Calculated properties

Calculations on beta-Ga2O3 (#12) (uniaxial [010] strain of +1%) with DFT (r2SCAN) yield a ΔE vs. the undeformed cell of 0.902 meV per atom and a longitudinal stress in uniaxial tension (+) or compression (−) of 2.739 GPa. With PET-MAD-S 1.6 (machine-learned potential), we obtain for Mg2STe (#160) ((0001) biaxial strain, ε = +3%) a ΔE vs. the undeformed cell of 12.38 meV per atom and an average in-plane stress (σxx + σyy)/2 (tensile > 0) of 2.229 GPa. Calculations on Sc3In3GaN7 (#160) ((0001) biaxial strain, ε = +1%) with PET-OMat-S (machine-learned potential) yield a ΔE vs. the undeformed cell of 3.002 meV per atom and an average in-plane stress (σxx + σyy)/2 (tensile > 0) of 3.971 GPa. With rigid-ion Morse (force field), we obtain for Mg5ZnO6 (#123) (+3% biaxial (001) strain at constant perpendicular cell length) a ΔE vs. the undeformed cell of 18.89 meV per atom and an average in-plane stress (σxx + σyy)/2 (tensile > 0) of 9.707 GPa. Calculations on SrZnO2 (R-3m) (-2% biaxial strain in the (10-10) plane) with DFT (PBEsol) yield a ΔE vs. the undeformed cell of 6.589 meV per atom and an average in-plane stress (σxx + σyy)/2 (tensile > 0) of -2.872 GPa. Calculations on MgO2 (Pa-3) (-1.5% biaxial strain in the (001) plane) with DFT (r2SCAN) yield a ΔE vs. the undeformed cell of 4.141 meV per atom and an average in-plane stress (σxx + σyy)/2 (tensile > 0) of -4.822 GPa. With rev-vdW-DF2, we obtain for HfSe2 (#166) ((0001) biaxial strain, ε = +1.5%) a ΔE vs. the undeformed cell of 4.547 meV per atom and an average in-plane stress (σxx + σyy)/2 (tensile > 0) of 1.868 GPa. Calculations on Ag2PbO2 (#15) ((010) biaxial strain, ε = +2.4%) with PET-OMat-S (machine-learned potential) yield a ΔE vs. the undeformed cell of 4.877 meV per atom and an average in-plane stress (σxx + σyy)/2 (tensile > 0) of 1.772 GPa.